Calculated properties

Q: What does DFT-r2SCAN give for CdHgSe2 (Pmn21, No. 31)?
A: The volume is 29.2 Å3/atom.

Q: What does DFT-r2SCAN give for HfCoZn (Cmcm)?
A: The volume is 14.8 Å3/atom.

Q: What does PET-OMAD-S (machine-learned potential) give for MgCdSTe (R3m, No. 160) (biaxially strained by +2% in the (0001) plane)?
A: The strain energy E_s is 6.006 meV/atom and the mean biaxial stress (tension positive) is 1.611 GPa.

Q: What does BEEF-vdW give for Zr2PdCu2 (I4/mmm)?
A: The volume is 17.1 Å3/atom.

Q: What does WC give for Li2PbGeS4 (I-42m, No. 121)?
A: The heat of formation is -0.89 eV per atom.

Task: estimate the DFT-PBEsol result for Ti2AuC (R3m).
Answer: heat of formation -0.70 eV per atom

Q: What does DFT-PBEsol give for ZrIr2Zn (P4/mmm, No. 123)?
A: The bulk resistivity at room temperature is 8.9 μΩ cm.

When SiO2 (MFI zeolite, Pnma) is measured, the static permittivity is 2.7 (pure-silica zeolite, polycrystalline in situ film).
Task: estimate the DFT-r2SCAN result for SiO2 (silicon(IV) oxide) (Pnma, No. 62).
Answer: ε(0) 8.4

Task: estimate the DFT-PBEsol result for InGaAl2N3As (Cm) (remark: doubtful).
Answer: mean high-frequency relative permittivity 8.529 and direction-averaged n(0) 2.921

Task: estimate the DFT-r2SCAN result for Na2GeMoN4 (I-4) (-1.6% uniaxial strain along [001]).
Answer: frequency of the lowest Γ-point optical mode (negative values denote imaginary frequencies) 124.8 1/cm, mean high-frequency relative permittivity 5.228, direction-averaged n(0) 2.287 and birefringence n_∥ − n_⊥ relative to the optic axis 0.004

Task: estimate the DFT (LDA) result for MgYPdAg (F-43m, No. 216).
Answer: DOS within ~0.2 eV of E_F 0.644 states/eV per atom and average Fermi velocity 5.959 10⁵ m/s

Q: What does DFT-PBEsol give for Ca2Zn2SiGe (C2/m, No. 12)?
A: The longitudinal sound speed in the polycrystalline material is 5.275 km s⁻¹, the transverse sound velocity v_t of the polycrystalline aggregate is 3.257 km s⁻¹ and the Θ_D (elastic) is 389.9 K.

Q: What does DFT-PBEsol give for ScInS2 (R-3m) (-1.5% biaxial strain in the (0001) plane)?
A: The volume is 21.1 Å3/atom.

Q: What does optB88-vdW give for LiCdPS4 (I-4, No. 82) (lattice fixed to that of LiCdPSe4)?
A: The computed VBM–CBM gap is 2.25 eV.

Q: What does AM05 give for Nb4VCrMn6 (I4/mmm, No. 139)?
A: The DOS within ~0.4 eV of E_F is 0.954 states/eV per atom.

Q: What does DFT-PBEsol give for ThCr2Si2-type SrRh2As2?
A: The C33 is 89.71 GPa, the C44 is 24.83 GPa, the VRH Poisson's ratio is 0.324, the longitudinal sound speed in the polycrystalline material is 4.168 km s⁻¹, the transverse sound velocity v_t of the polycrystalline aggregate is 2.128 km s⁻¹ and the Θ_D (elastic) is 264.5 K.